Ni2Si (Pnma), sulfur trapped by the nickel vacancy, energetically most favorable Ni site; PBEsol on rescaled r2SCAN geometries (remark: not checked against measurements; the small cell strains the interstitial, raising its energy; includes the vacancy's move to another kind of site); log10 of the vacancy-to-host-atom ratio at which half of the sulfur is trapped at 100 °C -34.0; log10 of the vacancy-to-host-atom ratio at which half of the sulfur is trapped at 400 °C -19.0; log10 of the vacancy-to-host-atom ratio at which half of the sulfur is trapped at 800 °C -12.0